Computed values

MgZnSiO4 (No. 24), Al on the Zn site (Al_{Zn}), site fraction 1/4 | PBE | computed widest gap in the density of states around E_F: 3.179 eV | computed energy of the lowest unoccupied state relative to the highest occupied state: 0.000 eV
NaLiNb2Br12 (No. 7), free-standing 2D crystal, 2 monolayers | PET-OMat-S+D3(BJ) (machine-learned potential) | energy of cleavage: 0.25 J/m^2
La2Ni2Ga3Al(100) slab (No. 65), 4.2 Å thick | r2SCAN | D(E) averaged from about 0.2 eV below to about 0.2 eV above E_F: 0.975 states/eV per atom
Pb2Ti2O5S (Amm2) | PBE+U | volume per atom: 16.1 Å^3/atom